Computed values

Calculations on an Al atom (in CH3AlCl; bonded to C and Cl, and to 2 N and Al of the surface) of reacted AlMe2Cl (split into CH3AlCl (on Al and N) and CH3 (on Al)) on bare AlN(10-10) (coverage 1.08 per nm²) with HSE06 ΔSCF on r2SCAN+rVV10 geometries (remark: its lab check passed, but had no case like this; its calibration, in a metal, may not carry over; other products may be lower) yield a BE(Al 2p3/2) relative to E_vac of the surface prior to adsorption (single-line experimental calibration) of 78.80 eV.

Calculations on a surface Al atom (bonded to 5 O; 1.9 Å below the adsorbate-free surface's top heavy atom) beside intact adsorbed AlMe2(OiPr) on amorphous Al2O3 bearing 7.2 OH groups per square nanometer (coverage 0.90 × 10¹⁴ cm⁻²) with r2SCAN ΔSCF on r2SCAN+rVV10 geometries (remark: its lab check passed, but had no case like this; one small patch, and a learned potential made the glass; the surface is metastable, as it has a lower form; its calibration, in a metal, may not carry over; a bond of the surface opens) yield a BE(Al 2p3/2) relative to E_vac of the surface prior to adsorption (single-line experimental calibration) of 79.85 eV.